r2SCAN+rVV10 predicts that the reaction O-H* + Hf(MeCp)2Me2 → O-Hf(MeCp)2Me* + CH4 (Hf(MeCp)2Me2 = dimethylbis(methylcyclopentadienyl)hafnium) on TiN(111) with a full monolayer of O at the next-layer N lattice sites and 1/3 ML H bonded to O (1.62 nm² cell) has a Bader charge of the reacting H atom at the transition state of 0.44 e, a Bader charge of the reacting Hf atom at the transition state of 2.16 e and a Bader charge of the reacting C atom at the transition state of -0.54 e.